First-principles data

At the DFT-PBEsol level, the (11-20) surface of RbNaHg2Br6 (space group R-3) (7.1 Å film) shows an avg. NN distance rNN of 2.698 Å, a film thickness t from the outermost nuclear positions of 6.193 Å and a closest atom–atom distance of 2.512 Å. According to DFT-r2SCAN, the (001) face of KLiO (space group Cmce) (9.6 Å thick film) has a surface formation energy of 0.92 J m-2. According to SCAN+rVV10, a neutral Br vacancy (site 2 of 2) in Fr4AuBr3 (space group Cmmm) (32-atom cell, from the pure elements) (remark: doubtful: it includes the strain energy of another functional's geometry) has an E_f of 4.27 eV. At the WC level, a cadmium atom occupying a palladium lattice site in ZrPdSi (space group Pnma) (substituted fraction x = 1/8) (remark: doubtful: it includes the strain energy of another functional's geometry) shows a substitution energy of 2.20 eV.